Calculated properties

- HBr adsorbed on fluorinated monoclinic HfO2(001), with 7.6 bridging F per nm², coverage 0.95 per nm², reacted: split into Br (on Hf) and H (on O), 1 Br-H bond opened: ωB97M-V//r2SCAN+rVV10 (remark: not checked against measurements; one of several forms of this termination; the surface is metastable, as it has a lower form; other products may be lower) adsorption energy of the reacted state relative to the gas-phase molecule (negative if exothermic) -1.49 eV
- C2H4 adsorbed on dried amorphous SiO2, with strained, exposed Si and 1.4 free OH per nm², coverage 0.69 per nm², reacted: 1 of its C on 1 Si, 1 of its C on 1 O, inserted into a surface bond, and in the surface 1 Si-O bond opened: RPBE-D3//r2SCAN+rVV10 (remark: the same calculation in r2SCAN+rVV10 missed its lab check; one small patch, and a learned potential made the glass; the surface is metastable, as it has a lower form; other products may be lower) adsorption energy of the reacted state relative to the gas-phase molecule (negative if exothermic) -1.52 eV
- SiMe3Cl adsorbed on bare Si(100), with buckled dimers (p(2×2)), coverage 0.85 per nm², reacted: split into SiC3H9 (on Si) and Cl (on Si), 1 Si-Cl bond opened: RPBE-D3//r2SCAN+rVV10 (remark: the same calculation in r2SCAN+rVV10 missed its lab check; other products may be lower) adsorption energy of the reacted state relative to the gas-phase molecule (negative if exothermic) -2.06 eV
- acetylacetone (enol) adsorbed on hydroxylated monoclinic ZrO2(-111), with 4.5 bridging OH per nm², coverage 0.75 per nm², reacted: split into C5H7O2 (on Zr) and H (on O), 1 O-H bond opened: ωB97M-V//r2SCAN+rVV10 (remark: not checked against measurements; other products may be lower) adsorption energy of the reacted state relative to the gas-phase molecule (negative if exothermic) -1.89 eV
- WCl5 adsorbate on a hydroxylated α-Al2O3(0001) surface with a bridging OH coverage of 15.3 per nm², coverage 0.73 per nm², reacted: WOHCl5 (with OH from the surface, unbound): r2SCAN+rVV10 (remark: not checked against measurements; other products may be lower) adsorption energy of the reacted state relative to the gas-phase molecule (negative if exothermic) -1.50 eV
- TiCl4 on the clean rutile TiO2(110) surface, coverage 0.87 per nm², reacted: split into TiCl2 (on O) and 2 × Cl (on Ti), 2 Ti-Cl bonds opened: r2SCAN+rVV10 (remark: not checked against measurements; depends on the slab's thickness; other products may be lower) adsorption energy of the reacted state relative to the gas-phase molecule (negative if exothermic) -2.05 eV
- InCl3 adsorbed on Si0.5Ge0.5(100)-(2×1), with one H on each dimer atom, coverage 0.82 per nm², reacted: its In on 1 Ge, 1 of its Cl on 1 Si, inserted into a surface bond, and in the surface 1 Ge-Si bond opened: r2SCAN+rVV10 (remark: not checked against measurements; one random arrangement of the alloy; counts from the monomer, though the vapour can be largely dimers; other products may be lower) adsorption energy of the reacted state relative to the gas-phase molecule (negative if exothermic) -1.14 eV
- XeF2 adsorbate on a bare germanium (100) substrate, p(2×2) buckled-dimer surface, coverage 0.78 per nm², reacted: split into Xe (unbound) and 2 × F (on Ge), 2 Xe-F bonds opened: ωB97M-V//r2SCAN+rVV10 (remark: the same calculation in r2SCAN+rVV10 missed its lab check) adsorption energy of the reacted state relative to the gas-phase molecule (negative if exothermic) -6.66 eV